First-principles data

compound  symmetry  system  functional  activation barrier for calcium vacancy migration in three dimensions [eV]
AsBrCa2  I4_1/amd, #141  ion: Ca, by: vacancy, directions: 3  PBEsol (on a learned potential's structures, which DFT didn't relax again where its forces were small, with any size correction from that potential's own relaxations)  1.51